We ran r²SCAN on the copper vanadium sulfide CuV2S4 (space group No. 216) and found that its magnetic moment is 0.43 Bohr magnetons per atom. We ran r²SCAN+U on the rubidium iron oxide RbFe3O5 (space group No. 202) and found that its magnetic moment is 0.00 Bohr magnetons per atom. When the platinum zirconium iridium sulfide PtZrIrS5 (space group No. 156) is calculated with r²SCAN+rVV10, the magnetic moment is 0.00 Bohr magnetons per atom. We ran r²SCAN on the cesium silver sulfide CsAgS (space group No. 129) and found that its magnetic moment is 0.00 Bohr magnetons per atom. We ran r²SCAN on BaPdAl2O5 (space group P21/c) and found that its magnetic moment is 0.00 Bohr magnetons per atom. We ran r²SCAN on SrPtSe2 (space group Immm) and found that its magnetic moment is 0.00 Bohr magnetons per atom. When the bismuth molybdenum sulfide BiMoS3 (space group No. 186) is calculated with r²SCAN+rVV10, the magnetic moment is 0.00 Bohr magnetons per atom. When CaLaCo2Ni6B2 (space group No. 65) is calculated with r²SCAN, the magnetic moment is 0.00 Bohr magnetons per atom. We ran r²SCAN on intermetallic YNi2Au3 (space group No. 7) and found that its magnetic moment is 0.00 Bohr magnetons per atom. We ran r²SCAN on intermetallic Sr3Sn (space group No. 221) and found that its magnetic moment is 0.00 Bohr magnetons per atom. We ran r²SCAN on the thallium copper titanium selenide TlCu3Ti2Se5 (space group No. 63) and found that its magnetic moment is 0.00 Bohr magnetons per atom. We ran r²SCAN+rVV10 on Tl8BaCaTe6 (space group I4/m) and found that its magnetic moment is 0.00 Bohr magnetons per atom.